Simulation summary

compound; space group; case; theory; remark; result
grain boundary diffusion of W along the Σ7 (321)[-111] symmetric tilt boundary in fcc Rh; -; -; PBEsol; the same calculation in r2SCAN missed its lab check; "Q = E_f + Em along [-111] (E_f = 0 if no defect must form) 2.21 eV; Q = E_f + Em along [1-45] (E_f = 0 if no defect must form) 2.21 eV; activation energy difference relative to bulk diffusion, along the easiest direction -2.23 eV; lowest grain-boundary diffusion activation energy relative to bulk, including the segregation energy -2.26 eV"
α-quartz germanium oxide; P3_121; Mg-on-Ge substitution, total magnetic moment 1 μB for q = +1 and 0 μB for q = 0; r²SCAN; "it has rearranged away from the named sites; the same atoms are lower as another defect; such values missed their lab check"; "energy released on relaxing charge state +1 from the equilibrium geometry of charge state 0 to its own 0.72 eV; Huang-Rhys parameter for charge state +1, from the relaxed geometry of charge state 0 21; accepting-mode phonon energy ħΩ for charge state +1, along the +1/0 configuration coordinate 23 meV; energy released on relaxing charge state 0 from the equilibrium geometry of charge state +1 to its own 0.86 eV; Huang-Rhys parameter for charge state 0, from the relaxed geometry of charge state +1 26; accepting-mode phonon energy ħΩ for charge state 0, along the +1/0 configuration coordinate 24 meV"
pristine β-Si3N4(0001); -; etch step NF3(g) → 3 F (each on 1 Si) + N (on 1 N), with the surface's Si-N parted, and Si-N and Si-N formed (NF3 breaking its N-F bond), 1.50 nm² supercell; r2SCAN+rVV10; the surface is metastable, as it has a lower form; "vibrational zero-point correction to ΔE_ads of the unreacted molecule 0.07 eV; ZPE correction to the reaction energy (separated reactants → product) 0.05 eV"
amorphous Ga-Zn oxide (Ga:Zn = 2:1); -; "O atom (bonded to 2 Ga and 1 Zn; 3.72 Å from the defect) at interstitial H (charge +1; as a hydroxyl; nearest metals Ga at 2.4 Å, Ga at 2.5 Å, Zn at 2.5 Å, Ga at 2.6 Å and Ga at 3.4 Å)"; r²SCAN; "not checked against measurements; a learned potential made the glass; includes a lasting rearrangement of the glass; without the cell's charged background, about 0.2 eV higher per unit of positive charge; with the core hole its sign may differ"; "initial-state O 1s binding energy relative to the average for oxygen in the defect-free film 0.65 eV; O 1s BE shift (initial state only, same atom, defective minus pristine) 0.89 eV"
bare (0001)-oriented Ru; -; band of the C-H stretch of CH bonded to two C and Ru (4 modes per cell) at the reacting site after the step C5H5* → C5H4* + H* (earlier: Cp is adsorbed alone), 1.0 nm² supercell; PBEsol; "not checked against measurements; the product may have lower forms"; IR band intensity per simulation cell (electric field along the surface normal) 0.1 km/mol
OH⁻ cleavage of Si-C in Si(OH)3-CH2F(aq), a cluster model of a low-κ film as made or after plasma; -; extra explicit waters: 3, etchant: 1 M, mechanism: associative; LC-ωPBE-D3(BJ)/SMD//B3LYP-D4; "this method missed its lab check; the change with temperature is unreliable"; log₁₀(k_TST/s⁻¹) per bond (80 °C, [etchant] = 1 M) -4.6
the intermediate in the aqueous cleavage of the Si-O bond of SiH(SiH3)2-OH (a cluster model of silicon) by water (helped by H3PO4); -; "3 further explicit waters, etchant at 1 mol/L, associative path; at this point: adduct"; ωB97M-V/SMD//B3LYP-D4; -; "Wiberg bond order (WBO) of the silicon–oxygen bond to the leaving group 0.32; charge of the central Si in Knizia's intrinsic atomic orbital scheme 0.60 e; IAO-derived partial atomic charge on the O being displaced -0.72 e"
the reaction Al(CH3CH(CH2)CH3)(Cp)* → Al(CH3CH(CH2)CH3)* + (Cp)* on Al-terminated NiAl(100); -; -; RPBE//rev-vdW-DF2; "an adsorbate's ring lies on the surface, and has nearly left its metal; no saddle, as the path falls straight to the products"; activation energy along the proposed path, from the adsorbed reactant 0.13 eV
cyclo[C(CH2)CHCHCHCH] on Ir(211) with O precoverage 3.7 atoms nm⁻²; -; 1.09 nm² surface supercell; rev-vdW-DF2; this method missed its lab check on clean surfaces; "energy of adsorption (negative = exothermic) -3.24 eV; change in E_ads with respect to the pristine surface (positive = less strongly bound) 0.80 eV"
beta-gallia; C2/m; Ca-on-Ga substitution next to a Li-on-Ga substitution, charge -2, spin 1/2, on the Ga site with 4 O at a mean 1.84 Å and the Ga site with 6 O at a mean 2.00 Å, about C1 symmetry, nucleus: Ca with 6 O at 2.15 to 2.36 Å, part of the defect, 2.28 Å from the atom with the most spin; PBEsol on HSE06 geometries; the isotropic part lacks core polarization; "⁴³Ca Fermi contact coupling 3.10 MHz; anisotropic ⁴³Ca hyperfine constant b (A∥ = a + 2b) 0.13 MHz"
4H-carborundum; P6_3mc; Al-on-Si substitution next to an Al-on-Si substitution, lowest-energy configuration for each charge state; HSE06; "the pair may not be bound; its two charges lie on unlike sites or axes; not checked against measurements"; "(-1/-2) charge transition level above the VBM at -1.5% hydrostatic volume change 0.893 eV; (-1/-2) charge transition level above the VBM at +1.5% hydrostatic volume change 0.874 eV; ε(-1/-2) − E_VBM at -2% biaxial (001) strain 0.940 eV; ε(-1/-2) − E_VBM at +2% biaxial (001) strain 0.677 eV; ε(-1/-2) − E_VBM for the lowest-energy orientation under [100] uniaxial stress at -1% strain 0.911 eV; ε(-1/-2) − E_VBM for the lowest-energy orientation under [100] uniaxial stress at +1% strain 0.858 eV"
a single Nb adatom at a close-packed step of Mo(110); -; -; RPBE; the same calculation in r2SCAN+rVV10 missed its lab check on metal adatoms; adatom adsorption energy at the lower step edge, referenced to the isolated atom (negative if bound) -6.372 eV
hexagonal 2H-MoSe2 (P63/mmc) with Se sites 2.08% occupied by S (6.7×10²⁰ dopants/cm³); -; bulk layered host at its undoped r2SCAN+rVV10 lattice constants, regularly spaced neutral dopants, without spin-orbit effects; HSE06 on r2SCAN+rVV10 geometries; not checked against measurements; M_rms·V_cell for dopant scattering of electrons (q = 0.63 Å⁻¹, states 0.01 eV from Ec) 2 eV Å³
interstitial H near the interface of SiO2 on the polar faces of 4H-SiC (model 3); -; 0.1 Å into the amorphous SiO2 from interface 2, the C face, (000-1), of 4H-SiC against SiO2, bonded to 1 C at charge +1, bonded to 1 Si at charge -1, Fermi level at the VBM of 4H-SiC, against H2 molecules; r²SCAN; "one site in one model; not checked against measurements"; "defect formation energy E_f for q = +1 -0.35 eV; defect formation energy E_f for q = 0 2.22 eV"
CH3F(ads) on bare monoclinic-phase ZrO2(-111); -; non-dissociative adsorption, θ = 0.75 nm⁻²; ωB97M-V//r2SCAN+rVV10; not checked against measurements; adsorption energy, defined as E(adsorbate/surface) − E(surface) − E(free adsorbate) -0.77 eV
amorphous phase of In-Ga-Zn-O with 1:3:6 cation stoichiometry; -; "Ga atom (bonded to 4 O; 3.46 Å from the defect) at an O vacancy (charge +2; the missing O was bonded to 1 Ga and 3 Zn; nearest metals Ga at 2.0 Å, Zn at 2.1 Å, Zn at 2.7 Å, Zn at 2.8 Å and Ga at 3.4 Å)"; HSE06 on r2SCAN geometries; "such values missed their lab check; a learned potential made the glass"; ⁷¹Ga quadrupolar coupling constant C_Q 19.4 MHz
amorphous oxide of In and Ga in the atomic ratio 2:1; -; O atom (bonded to 2 In and 1 Ga at 1.85 to 2.14 Å) (the lower in coupling of 2 such), undefected host, quenched structure no. 4; HSE06 on r2SCAN geometries; "such values missed their lab check; a learned potential made the glass"; NQCC C_Q for ¹⁷O 2.95 MHz
gaseous Co2(CO)8⁻; -; doublet, anion of: dicobalt octacarbonyl; ωB97X-D3(BJ); -; "Co–Co interatomic distance 3.046 Å; shortest d(Co–C) 1.782 Å"
reactant adduct of the vapor-phase abstraction step Al(C2H5)3 + Cl → Al(C2H4)(C2H5)2 + HCl; -; spin-1/2 state; PBE0-D3(BJ)//ωB97X-D3(BJ); not checked against measurements; relative enthalpy at 298 K (vs. separated reactants) -248.0 kJ/mol
reaction AlH(CH3)2* → Al(CH3)2* + H* on Al-terminated θ-CuAl2(001) precovered with 3.8 (Cp) per nm²; -; 1.83 nm² surface supercell; r2SCAN+rVV10//rev-vdW-DF2; "this method puts whole depositions too far uphill; the surface itself rearranges; an adsorbed state may be short-lived; the search may have missed a lower arrangement of the layer"; ΔE_rxn (species adsorbed separately) 0.45 eV
wurtzite GaN; P63mc; As on N's site next to F on N's site, net spin 0 μB at charge +2 and 1 μB at charge +1, in a metastable form at charge +2; HISS + one-dimensional multiphonon theory with HSE06 coupling; "one charge is never the lowest (negative U); one vibration describes it poorly; from an extrapolated curve; near or past the s-wave limit, so it only shows fast capture; such values missed their lab check badly, and real capture can be far faster"; direct multiphonon electron capture cross-section at room temperature, charge state +2 2e-12 cm²
AlH2* + CuCl* -> AlH2Cl* + Cu* on Al/Cu-terminated η2 CuAl (001) (lattice parameters b < c < a); -; -; harmonic transition-state theory on RPBE//rev-vdW-DF2; "the saddle is only one stage's, and another may be higher; DFT didn't follow the whole path"; "base-10 logarithm of the per-site forward rate constant in s⁻¹ at 200 °C and unit coverages 9.3; base-10 logarithm of the per-site forward rate constant in s⁻¹ at 300 °C and unit coverages 9.8; base-10 logarithm of the per-site forward rate constant in s⁻¹ at 400 °C and unit coverages 10.2; lg(k_rev/s⁻¹) at 300 °C, site-normalised, unit coverages 10.0"
HfO2-on-silicon system with (001) substrate orientation; -; "added F atom (bonded to 1 Si at 1.67 Å and 1 Hf at 2.66 Å with an angle of 119°; 0.5 Å into the amorphous HfO2 from the interface) at an O vacancy with added F (charge +1; 0.5 Å into the amorphous HfO2 from the interface) in a stack"; HSE06 ΔSCF; "atoms' shifts narrowly missed their lab check; one small model of the interface"; Si-VBM-referenced F 1s binding energy Eb with single-line calibration to experiment 686.02 eV
hydroxylated α-Al2O3(0001) with 15.3 bridging OH/nm²; -; "reaction O-H* + (O)2AlMe* → (O)3Al* + CH4 (later ligand exchange; following O-H* + AlMe3 → O-AlMe2* + CH4 and then O-H* + O-AlMe2* → (O)2AlMe* + CH4; the grafted Al is bonded to two O and one OH of the surface), surface cell area 1.37 nm²"; r2SCAN+rVV10; -; "E_ZPE(TS) − E_ZPE(initial state) -0.11 eV; zero-point vibrational energy (ZPVE) correction to the reaction energy for forming the separated products -0.04 eV"
elementary step Al(C2H5)2(dmap)(ads) → Al(C2H5)2(ads) + dmap(ads) on Ni2Al3(10-11) with Al termination; -; dmap: 1-dimethylamino-2-propoxide; harmonic transition-state theory on optB88-vdW//rev-vdW-DF2; the same calculation in rev-vdW-DF2 missed its lab check on barriers; "log10 of the rate constant of the forward reaction in s⁻¹ at 200 °C 8.0; log10 of the rate constant of the forward reaction in s⁻¹ at 300 °C 9.0; log10 of the rate constant of the forward reaction in s⁻¹ at 400 °C 9.7; lg(k_rev/s⁻¹) at 300 °C, site-normalised, unit coverages 8.0; log₁₀ of the surface reaction probability per collision from the gas phase at 300 °C 0.0"
H-terminated Ge(110); -; "reaction GeCl4(g) + H* → GeCl3* + HCl(g) (exchange with a surface group; the two bonds swap partners) at a surface Ge atom, surface cell area 1.36 nm²"; transition-state theory on HSE06-D3(BJ)//r2SCAN+rVV10 with a ωB97M-V cluster correction; not checked against measurements; "log₁₀ of the rate of crossing the barrier from the gas, per free site, in s⁻¹, at p = 1 Torr and T = 300 °C -16.9; log₁₀ of the rate of crossing the barrier from the gas, per free site, in s⁻¹, at p = 1 Torr and T = 400 °C -13.9; log₁₀ of the rate of crossing the barrier from the gas, per free site, in s⁻¹, at p = 1 Torr and T = 500 °C -11.7; lg(k/s⁻¹), adsorbed state → TS, at 300 °C -9.0; lg(k/s⁻¹), adsorbed state → TS, at 400 °C -5.6; lg(k/s⁻¹), adsorbed state → TS, at 500 °C -3.1"
second transition state of Zr-O bond rupture in the wet etching of ZrO2 by aqueous HF2⁻ (cluster model Zr(OH)3-OZr(OH)3); -; "4 further explicit waters, etchant at 1 mol/L, a path on which the metal first binds the new group; at this point: Zr-F forms and Zr-O breaks"; ωB97M-V/SMD//B3LYP-D4; -; "Wiberg bond order (WBO) of the zirconium–oxygen bond to the leaving group 0.44; charge of the central Zr in Knizia's intrinsic atomic orbital scheme 1.75 e; IAO-derived partial atomic charge on the O being displaced -0.85 e; Wiberg bond index (WBI) for the incipient Zr–F bond 0.09"
reaction Hf(CH3O)(MeCp)* → Hf(CH3O)* + (MeCp)* on Si-terminated HfSi(210) (axes b < c < a); -; -; RPBE//rev-vdW-DF2; this method puts whole depositions too far uphill; ΔE_rxn (species adsorbed separately) 1.69 eV
amorphous phase of In-Ga-Zn-O with 1:1:2 cation stoichiometry; -; "Ga atom (bonded to 4 O and 1 H; to 5 O without the defect; 2.02 Å from the defect) at an O vacancy with one H 3.1 Å away (charge -1; as H on metal; the missing O was bonded to 1 In, 1 Ga and 2 Zn; the metals nearest to the vacant site are In at 1.7 Å, In at 2.1 Å, Zn at 2.2 Å, Ga at 2.7 Å and Zn at 3.2 Å)"; LAK on r2SCAN geometries; "such values missed their lab check; a learned potential made the glass; metals trap two of the electrons, and in HSE06 such forms are almost never as stable as charge +1; includes a lasting rearrangement of the glass"; ⁷¹Ga quadrupolar coupling constant C_Q -28.9 MHz
cubic SrTiO3 (Pm-3m) with Mo on 6.25% of the Ti sites (1.0×10²¹ cm⁻³); -; periodic array of neutral dopants, at the undoped r2SCAN lattice, site symmetry m-3m, no spin-orbit coupling; TASK on r2SCAN geometries; "not checked against measurements; another form is close in energy, and other methods may prefer it; its carriers are neither clearly free nor bound"; "spin magnetic moment per dopant atom 2 μ_B; on-site magnetic moment of molybdenum 1.30 μ_B; local magnetic moment on the neighbors of Mo -0.09 μ_B"
a free-standing (0001) film of 7 cation layers cut from α (corundum, R-3c) Al2O3; -; indexed on a 4.8 × 4.8 × 13.0 Å cell, 2×2 cell, bare, doped with 1 La for Al per 78 Å² cell, dopants in the middle layers; r2SCAN+rVV10; not checked against measurements; "solution energy (taking up hexagonal La2O3 and giving off corundum) 4.583 eV per La; magnitude of the change in the vacuum-level step ΔE_vac due to doping 0.65 eV"
Ti(N(CH3)2)2Cl2 adsorbed on Al-terminated γ-TiAl(110) precovered with 17.5 Al per nm²; -; 1.37 nm² surface supercell; rev-vdW-DF2; this method missed its lab check on clean surfaces; "energy of adsorption (negative = exothermic) -1.59 eV; change in E_ads with respect to the pristine surface (positive = less strongly bound) 0.73 eV"